Simulation summary

1. AlGa$_{2}$P$_{3}$ (P3m1, trigonal), Zn substituting for Ga (site 1 of 2), 1 in 8: r2SCAN+D3(BJ) calculated largest gap near E$_{F}$ 1.779 eV, calculated occupied-unoccupied gap 0.000 eV
2. Ni2GeSi (Pmc21), (010) surface, 17.2 Å film: DFT-LDA electronic DOS in a window of about ±0.2 eV centered on the Fermi energy 0.447 states/eV per atom
3. AsGe$_{5}$P$_{5}$Si, neutral P monovacancy (site 2 of 5) in a sheet, 36-atom cell, from the pure elements: DFT-LDA (remark: doubtful: it includes the strain energy of another functional's geometry) defect formation enthalpy ΔH$_{f}$ 2.58 eV
4. B4 magnesium selenide, (11$\bar{2}$0) surface plane, 4.2 Å film: r2SCAN meta-GGA calculated smallest direct gap 3.865 eV [experiment: bulk MgSe (zincblende, F-43m): band gap 4.0 eV]
5. Ba$_{2}$Cu$_{3}$O$_{7}$Y (Pmmm, orthorhombic): DFT (PBE) (remark: doubtful) electronic DOS in a window of about ±0.4 eV centered on the Fermi energy 0.351 states/eV per atom
6. InN$_{2}$OP (Cm, monoclinic): WC electron effective mass 0.45 m0
7. indium (I$\bar{4}$3d, cubic), (001) surface plane, 9.0 Å film: DFT-LDA (remark: doubtful) electronic DOS in a window of about ±0.2 eV centered on the Fermi energy 0.464 states/eV per atom
8. PdTeSe (C2/m): RPBE electronic DOS in a window of about ±0.2 eV centered on the Fermi energy 0.459 states/eV per atom
9. MoSTe (R3m, rhombohedral), free-standing 2D crystal, 1 layer: DFT-LDA (remark: doubtful) ionization potential 4.63 eV
10. stishovite (silicon dioxide) (P4$_{2}$/mnm, tetragonal), (101) surface plane, 9.0 Å film: rVV10 ionization potential 7.18 eV [experiment: SiO2 (amorphous): ionisation energy 9.4 eV]
11. wurtzite cadmium sulphide (P6$_{3}$mc, hexagonal), (10$\bar{1}$0) surface plane, 10.7 Å film: PET-OMAD-S+D3(BJ) (machine-learned potential) E$_{surf}$ 0.60 J m⁻²
12. HgPd$_{6}$Zn (P$\bar{6}$m2, hexagonal), neutral Pd monovacancy (site 1 of 2), 24-atom cell, from the pure elements: r2SCAN meta-GGA (remark: doubtful: it includes the strain energy of another functional's geometry) defect formation enthalpy ΔH$_{f}$ 0.51 eV